First-principles data

- bare RuAl(110), surface Ru atom (bonded to 6 Al and 4 Ru, and to 2 C and Co of the adsorbate; 0.2 Å above the adsorbate-free surface's top heavy atom) beside intact adsorbed dicobalt hexacarbonyl tert-butylacetylene, coverage 1.00 per nm²: r2SCAN+rVV10 (remark: at best metastable, as a reacted form is lower) r(Ru_surf–Co_ads) 2.63 Å